DFT results

The reaction Mo(CO)6 → Mo(CO)5* + CO on Si0.5Ge0.5(100)-(2×1) with the dangling bond of each dimer atom saturated by one H (simulation cell cross-section 1.22 nm²) was studied in r²SCAN+rVV10 (remark: one random arrangement of the alloy), where its Mo-C distance at the transition state (a bond that the reaction breaks) equals 2.99 Å, its lower bound on the transition state's imaginary frequency equals 103 cm-1 and its zero-point correction to the transition-state energy (relative to the separated reactants) equals -0.04 eV.